{"compound": "orthorhombic Zr₂Ru intermetallic", "space_group": "Cmcm", "method": "r2SCAN", "450 nm reflectance [%]": 55, "550 nm reflectance [%]": 58, "633 nm reflectance [%]": 60, "650 nm reflectance [%]": 60}
{"compound": "monoclinic rhodium telluride Rh₃Te₄", "space_group": "C2/m", "method": "r2SCAN", "elastic shear modulus [GPa]": 39.6, "elastic modulus (E) [GPa]": 104, "Poisson's ratio": 0.31, "theoretical density [g/cm3]": 8.75, "bulk modulus B [GPa]": 89.2, "universal anisotropy index (5G_V/GR + KV/KR − 6)": 0.40}
{"compound": "monoclinic calcium protactinium plutonium nitride Ca₃Pa₂PuN₆", "space_group": "C2/m", "method": "r2SCAN", "abs(m_spin) on Pa (SOC) [Bohr magnetons]": 0.14, "abs(m_spin) on Pu (SOC) [Bohr magnetons]": 4.12}
{"compound": "orthorhombic lanthanum platinum silver germanide La₂PtAgGe₄", "space_group": "Amm2", "method": "r2SCAN", "450 nm reflectance [%]": 49, "550 nm reflectance [%]": 51, "633 nm reflectance [%]": 54, "650 nm reflectance [%]": 54}